Simulation summary

Y₃Mg₂Os (space group Cmmm), (110)-oriented surface
functional: DFT (r2SCAN)
work function: 3.1 eV

YZr₄N₅ (space group I4/m), (310)-oriented surface
functional: DFT (r2SCAN)
work function: 1.9 eV

Mg₅Ru (space group C2/m), (201̄)-oriented surface
functional: DFT (r2SCAN)
work function: 3.4 eV

TiGaAl₂ (space group I4/mmm), (101)-oriented surface
functional: DFT (r2SCAN)
work function: 4.5 eV

A15 Nb₃Ge (space group Pm3̄n), (100)-oriented surface
functional: DFT (r2SCAN)
work function: 3.8 eV

Na₅Pd₂Tl₅ (space group R3̄m), (011̄2)-oriented surface
functional: DFT (r2SCAN)
work function: 2.7 eV

Fe7Ni2 (space group P-3m1), (01-11) surface
functional: DFT (r2SCAN)
work function: 3.8 eV

ThGe2 (space group Cmcm), (001) surface
functional: DFT (r2SCAN)
work function: 3.7 eV